Computed values

Compound, Space group, Case, Functional, Average transverse strain [%]
Li2BaTa2O7, I4/mmm, under uniaxial strain of +1.5% in the [110] direction, r2SCAN, -0.580
AlB2-type HfB2, P6/mmm, +0.8% uniaxial strain along [0001], r2SCAN, -0.150
GaAlN2, P3m1, under uniaxial strain of -2.25% in the [11-20] direction, LDA, 0.550
Pb2ZrNbO6, P4/mmm, -1.5% uniaxial strain along [001], PBE, 0.417
FeCo9, P-6m2, under uniaxial strain of +1.5% in the [1-100] direction, PBE, -0.464
Ga4Al2P3Sb3, P-4m2, -2.4% uniaxial strain along [110], PBE, 0.762
MgCdS2, P3m1, under uniaxial strain of -1% in the [11-20] direction, PBEsol, 0.360
CuNbO3, R-3c, -1.2% uniaxial strain along [1-100], LDA, 0.544
HfSi5N8, I-4, under uniaxial strain of +0.8% in the [001] direction, PBEsol, -0.276
Sc2Ge2Te5, P-3m1, under uniaxial strain of -4.5% in the [1-100] direction, rev-vdW-DF2, 1.184
TaWTe8, P422, under uniaxial strain of -0.5% in the [001] direction, PBE, 0.062
RbBe2BO3F2, R32, -3% uniaxial strain along [0001], PBEsol, 0.233